First-principles data

When monoclinic CaAs2O6 (space group C2/c) is calculated with r²SCAN, the E_above_hull is 80 meV atom⁻¹, the cohesion energy is 4.62 eV/atom and the ρ is 4.40 g/cm^3. When rhombohedral Ni2BiTe3 (space group R-3m) is calculated with r2SCAN+rVV10, the CIELAB lightness L* is 79, the a* value is -1, the b* value is 3 and the C* is 3. When monoclinic K2ClF6 (space group C2/m) is calculated with HSE, the calculated lowest direct bandgap is 1.92 eV. We ran r2SCAN+U on CaBiMnO5 (space group P21/c) and found that its electron DOS mass mde is 2.0 m_e, its effective density of states for electrons at room temperature is 7e+19 cm^-3, its gap to the next-higher conduction band in the same spin channel is 0.00 eV, its separation between Ec↑ and Ec↓ is 0.82 eV, its mh* is 3.8 m_e and its hole DOS mass mdh is 3.4 m_e. When monoclinic CoLaC2 (space group Cc) is calculated with r²SCAN, the bulk modulus B is 157 GPa. We ran r²SCAN on orthorhombic CuRuCa (space group Imma) and found that its shortest Ru–Ru bond length is 2.47 Å, its minimum ruthenium–copper bond distance d_min is 2.66 Å and its minimum calcium–copper bond distance d_min is 2.96 Å. When trigonal RhAgIO6 (space group P-31c) is calculated with r²SCAN, the local magnetic moment on Ag is 0.21 Bohr magnetons, the local magnetic moment on Rh is 0.32 Bohr magnetons and the local magnetic moment on O is 0.06 Bohr magnetons. When ZrCuIn (space group F-43m) is calculated with r²SCAN, the solar absorptance αs (opaque) is 50 %, the daylight transmittance of a 10 nm film is 22 % and the mean imaginary part of the interband dielectric function from 800 to 2500 nm is 23.